Calculations on an N atom (in C6H18HfN3; bonded to 2 C and Hf, and to Ti of the surface; one of 2 alike) of the adsorbed product of the step Hf(NMe2)4 → Hf(NMe2)3* + NMe2* on clean (100)-oriented TiN surface (surface coverage 0.86 nm⁻²) with r2SCAN ΔSCF on r2SCAN+rVV10 geometries (remark: not checked against measurements; the program warned about the relaxation's electronic state; the product may have lower forms) yield an initial-state part of the N 1s shift (relative to N bonded to 2 C and Hf in gaseous Hf(NMe2)4, after adding the adsorbate-free surface's work function) of 1.04 eV.